{"formula": "isolated neutral Y–Ba atom pair", "case": "lowest-energy spin-unrestricted solution found", "xc": "scalar-relativistic r2SCAN", "2M_S at R = 0.35 Å": 1, "2M_S at R = 0.4 Å": 1, "2M_S at R = 0.45 Å": 1, "2M_S at R = 0.5 Å": 5, "2M_S at R = 0.6 Å": 1, "2M_S at R = 0.7 Å": 3}
{"formula": "isolated neutral Cs–Au atom pair", "case": "lowest-energy spin-unrestricted solution found", "xc": "scalar-relativistic r2SCAN", "2M_S at R = 1.5 Å": 0.00, "2M_S at R = 1.6 Å": 0.00, "2M_S at R = 1.8 Å": 0.00, "2M_S at R = 2 Å": 0.00, "2M_S at R = 2.2 Å": 0.00, "2M_S at R = 2.4 Å": 0.00}
{"formula": "isolated neutral C–Sn atom pair", "case": "lowest-energy spin-unrestricted solution found", "xc": "scalar-relativistic LDA", "remark": "unlike r2SCAN's", "2M_S at R = 1.6 Å": 0.00}
{"formula": "isolated neutral Hg–Tl atom pair", "case": "lowest-energy spin-unrestricted solution found", "xc": "scalar-relativistic r2SCAN", "2M_S at R = 1 Å": 1, "2M_S at R = 1.1 Å": 1, "2M_S at R = 1.2 Å": 1, "2M_S at R = 1.3 Å": 3, "2M_S at R = 1.4 Å": 3, "2M_S at R = 1.5 Å": 3}
{"formula": "isolated neutral Sc–Ag atom pair", "case": "lowest-energy spin-unrestricted solution found", "xc": "scalar-relativistic CCSD(T)", "remark": "unlike r2SCAN's", "2M_S at R = 2.2 Å": 0.00}
{"formula": "single gas-phase pair of neutral Kr atoms", "case": "lowest-energy spin-unrestricted solution found", "xc": "scalar-relativistic ωB97M-V", "remark": "unlike r2SCAN's", "2M_S at R = 1.2 Å": 0.00}
{"formula": "isolated neutral Rb–In atom pair", "case": "lowest-energy spin-unrestricted solution found", "xc": "scalar-relativistic CCSD(T)", "remark": "unlike r2SCAN's", "2M_S at R = 0.5 Å": 2}
{"formula": "isolated neutral O–Ba atom pair", "case": "lowest-energy spin-unrestricted solution found", "xc": "scalar-relativistic r2SCAN", "2M_S at R = 1.3 Å": 0.00, "2M_S at R = 1.4 Å": 0.00, "2M_S at R = 1.5 Å": 0.00, "2M_S at R = 1.6 Å": 0.00}
{"formula": "isolated neutral Ru–Te atom pair", "case": "lowest-energy spin-unrestricted solution found", "xc": "scalar-relativistic r2SCAN", "2M_S at R = 0.8 Å": 2, "2M_S at R = 0.9 Å": 2, "2M_S at R = 1 Å": 2, "2M_S at R = 1.1 Å": 2, "2M_S at R = 1.2 Å": 2, "2M_S at R = 1.3 Å": 2}
{"formula": "isolated neutral Ne–Tl atom pair", "case": "lowest-energy spin-unrestricted solution found", "xc": "scalar-relativistic CCSD(T)", "remark": "unlike r2SCAN's", "2M_S at R = 0.9 Å": 1, "2M_S at R = 1.1 Å": 1}
{"formula": "isolated neutral N–Rh atom pair", "case": "lowest-energy spin-unrestricted solution found", "xc": "scalar-relativistic CCSD(T)", "remark": "unlike r2SCAN's", "2M_S at R = 0.6 Å": 0.00, "2M_S at R = 1.4 Å": 0.00, "2M_S at R = 1.5 Å": 0.00}
{"formula": "isolated neutral F–Mg atom pair", "case": "lowest-energy spin-unrestricted solution found", "xc": "scalar-relativistic r2SCAN", "2M_S at R = 1.5 Å": 1}